Mg$_3$Zn$_8$Sn (No. 156), neutral vacant Zn site (VZn) (site 2 of 4), 36-atom cell; DFT-HSE06; density of states within about 0.4 eV of the Fermi energy: 0.260 states/eV per atom
VCo$_2$Ga$_3$ (No. 123), neutral Co antisite on the vanadium site ($\mathrm{Co_{V}}$), 24-atom cell; DFT-PBEsol; density of states within about 0.4 eV of the Fermi energy: 0.722 states/eV per atom; spin polarization near the Fermi level: -9.06 %; net μ$_{spin}$ per cell: 1.675 Bohr magnetons; maximum spin magnetic moment on a single atom: 0.924 Bohr magnetons
Ca3Ag2Zn2P4 (P-3m1), neutral Zn vacancy, 33-atom cell; TASK; density of states within about 0.4 eV of the Fermi energy: 0.229 states/eV per atom
YScRhNi (No. 216), neutral Sc antisite on the Rh site (ScRh), 32-atom cell; BEEF-vdW; density of states within about 0.4 eV of the Fermi energy: 0.728 states/eV per atom
PtAu2Zn (I-4m2), Co substituting for Pt, 1 in 8; DFT-PBEsol; density of states within about 0.4 eV of the Fermi energy: 0.369 states/eV per atom; spin polarization near the Fermi level: -27.09 %; net μ$_{spin}$ per cell: 1.302 Bohr magnetons; maximum spin magnetic moment on a single atom: 1.501 Bohr magnetons
WC-type RuB; HISS; density of states within about 0.4 eV of the Fermi energy: 0.190 states/eV per atom
Ni$_3$InN (No. 221); DFT-HSE06; density of states within about 0.4 eV of the Fermi energy: 0.200 states/eV per atom
MgLaIr$_2$Ge$_2$ (No. 164), Zr dopant on a La site (ZrLa), 1 in 6; DFT-HSE06; density of states within about 0.4 eV of the Fermi energy: 0.501 states/eV per atom